amorphous Ga2O3, Ga atom (bonded to 4 O; 3.59 Å from the defect) at an O vacancy holding two H (charge 0; as two H on metals; the missing O was bonded to 3 Ga; nearest metals Ga at 1.7 Å, Ga at 2.1 Å, Ga at 2.9 Å, Ga at 3.2 Å and Ga at 3.5 Å) by LAK on r2SCAN geometries (remark: such values missed their lab check; a learned potential made the glass) → C_Q (e²qQ/h) of ⁷¹Ga -12.2 MHz
amorphous ternary oxide containing indium and gallium in a mole ratio of 1 to 5, Ga atom (neighbours O at 1.77, 1.87, 1.88 and 2.06 Å; nearest metal Ga at 2.95 Å; 2.31 Å from the defect) at an O vacancy (charge +2; the missing O was bonded to 1 In and 2 Ga; nearest metals Ga at 2.1 Å, Ga at 2.3 Å, In at 2.4 Å, Ga at 3.1 Å and Ga at 3.2 Å) by r2SCAN (remark: such values missed their lab check; a learned potential made the glass; includes a lasting rearrangement of the glass) → C_Q (e²qQ/h) of ⁷¹Ga -21.2 MHz, quadrupolar asymmetry parameter ηQ 0.81
amorphous ternary oxide containing gallium and zinc in a mole ratio of 5 to 1, Ga atom (bonded to 4 O; 3.88 Å from the defect) at an O vacancy (charge +2; the missing O was bonded to 3 Ga; nearest metals Ga at 2.0 Å, Ga at 2.1 Å, Ga at 2.7 Å, Ga at 2.7 Å and Zn at 3.2 Å) by HSE06 on r2SCAN geometries (remark: such values missed their lab check; a learned potential made the glass) → C_Q (e²qQ/h) of ⁷¹Ga 18.0 MHz
amorphous ternary oxide containing gallium and zinc in a mole ratio of 2 to 1, Ga atom (bonded to 4 O; 3.50 Å from the defect) at interstitial H (charge +1; as a hydroxyl; nearest metals Zn at 2.4 Å, Ga at 2.4 Å, Ga at 2.6 Å, Zn at 2.6 Å and Ga at 2.8 Å) by LAK on r2SCAN geometries (remark: such values missed their lab check; a learned potential made the glass; includes a lasting rearrangement of the glass) → C_Q (e²qQ/h) of ⁷¹Ga 16.1 MHz